DFT results

TlBiSe$_{2}$ (R$\bar{3}$m), element: Se by DFT-r2SCAN -> mean screening shift of the Se 3d5/2 core level 0.06 eV